Within r2SCAN, monoclinic HgSe3Sn2 in C2/c (remark: doubtful: it includes the strain energy of another functional's geometry) is found to have an energy of formation of -0.28 eV per atom.
Within r2SCAN, tetragonal N2YZr in P4/mmm is found to have an energy of formation of -1.93 eV per atom.
tetragonal AlBaFSi in P4/nmm was studied in r2SCAN-L (remark: doubtful: it includes the strain energy of another functional's geometry), where its energy of formation equals -1.76 eV per atom.
monoclinic Ge2PtTaZr in Cm was studied in r2SCAN+SOC (remark: doubtful: it includes the strain energy of another functional's geometry), where its energy of formation equals -0.59 eV per atom.
rhombohedral LaSeTeTl in R3m was studied in PET-MAD-S 1.6 (machine-learned potential), where its energy of formation equals -1.52 eV per atom.
rhombohedral K2O8PbW2 in R-3m was studied in PBEsol, where its energy of formation equals -2.08 eV per atom.
Within r2SCAN+SOC, tetragonal Nb4Ta3 in I4/mmm (remark: doubtful: it includes the strain energy of another functional's geometry) is found to have an energy of formation of 0.00 eV per atom.
monoclinic Co2Ni8Pt in C2/m was studied in PBEsol, where its energy of formation equals -0.03 eV per atom.
Within GAM, orthorhombic Ca8Mg5Zn in Cmmm (remark: doubtful: it includes the strain energy of another functional's geometry) is found to have an energy of formation of -0.01 eV per atom.
Within r2SCAN+D3(BJ), Cd3Zn4Te7 in R3m (remark: doubtful: it includes the strain energy of another functional's geometry) is found to have an energy of formation of -0.51 eV per atom.
monoclinic Bi2In3Sr2 in C2/m was studied in r2SCAN, where its energy of formation equals -0.51 eV per atom.
hexagonal Ag2LaMg in P6_3/mmc was studied in HSE06 (remark: doubtful: it includes the strain energy of another functional's geometry), where its energy of formation equals -0.30 eV per atom.
trigonal IrO6PoRb in P312 was studied in r2SCAN+rVV10 (remark: doubtful: it includes the strain energy of another functional's geometry), where its energy of formation equals -1.04 eV per atom.
rhombohedral Ge3Sn in R-3 was studied in r2SCAN+SOC (remark: doubtful: it includes the strain energy of another functional's geometry), where its energy of formation equals 0.16 eV per atom.
Within mBEEF, orthorhombic Be2CdSSe4Zn2 in Imm2 (remark: doubtful: it includes the strain energy of another functional's geometry) is found to have an energy of formation of -0.78 eV per atom.
hexagonal In3RhSc3Sn2 in P-62m was studied in TM (remark: doubtful: it includes the strain energy of another functional's geometry), where its energy of formation equals -0.61 eV per atom.
Within HSE06, orthorhombic MoTa3W2 in Cmmm (remark: doubtful: it includes the strain energy of another functional's geometry) is found to have an energy of formation of -0.13 eV per atom.
rhombohedral AlGa2Ni4Y in R-3m was studied in SevenNet-l3i5 (machine-learned potential), where its energy of formation equals -0.56 eV per atom.
Within r2SCAN, beta-HNSr is found to have an energy of formation of -0.82 eV per atom.
Within rMS-RPBEl, tetragonal BiLu2O2 in I4/mmm (remark: doubtful: it includes the strain energy of another functional's geometry) is found to have an energy of formation of -2.49 eV per atom.
Within MACE-MPA-0 (machine-learned potential), monoclinic AgAu4Cu3Sn4 in C2/m is found to have an energy of formation of -0.08 eV per atom.
Within r2SCAN+rVV10, orthorhombic AgBa2O3 in Immm is found to have an energy of formation of -2.11 eV per atom.
Within PBEsol, orthorhombic Au5Cu4Pd in Cmmm is found to have an energy of formation of -0.08 eV per atom.
monoclinic AlIn2PSb2 in Pm was studied in PET-OMAD-S (machine-learned potential), where its energy of formation equals -0.12 eV per atom.
Na2SnCl4 in Cmmm was studied in PET-OMat-S (machine-learned potential), where its energy of formation equals -1.62 eV per atom.
Within r2SCAN+SOC, tetragonal CuGe2IrLa in I-4m2 is found to have an energy of formation of -0.64 eV per atom.
Within HSE06, CsSnSe3 in P-1 is found to have an energy of formation of -0.78 eV per atom.
Within MACE-MPA-0 (machine-learned potential), trigonal Ag2LiPt9 in P-3m1 is found to have an energy of formation of -0.09 eV per atom.
Within r2SCAN, Zr6VGa2 in P-62m (remark: doubtful: it relaxed to a cell whose proportions differ from the given one's by over 8%) is found to have an energy of formation of -0.30 eV per atom.
A nanosheet of monoclinic Mo3S2Se3Te in Cm (1L) was studied in HSE06+D3(BJ) (remark: doubtful: it includes the strain energy of another functional's geometry), where its energy of formation equals -0.60 eV per atom.
Within r2SCAN, IrPd3Ge2Si2 in Pm is found to have an energy of formation of -0.50 eV per atom.
orthorhombic F6Pb2Sr in Immm was studied in LDA (remark: doubtful: it includes the strain energy of another functional's geometry), where its energy of formation equals -3.12 eV per atom.